DFT results

LAK on r2SCAN geometries gives an O atom (bonded to 3 Ga; to 1 In and 2 Ga without the defect; 3.96 Å from the defect) at an O vacancy (charge +2; the missing O was bonded to 3 Ga; nearest metals Ga at 2.1 Å, Ga at 2.4 Å, Ga at 3.0 Å, Ga at 3.1 Å and Ga at 3.6 Å) in a-InGaO (In:Ga = 1:5) (remark: such values missed their lab check; a learned potential made the glass; includes a lasting rearrangement of the glass) a nuclear quadrupole coupling constant C_Q of ¹⁷O of 2.36 MHz.